DFT results

Compound, Space group, Case, Functional, Density of states within about 0.4 eV of the Fermi energy [states/eV per atom]
La8GeSe7, #139, "neutral lanthanum vacancy (site 3 of 3), supercell of 32 atoms", SG4, 0.492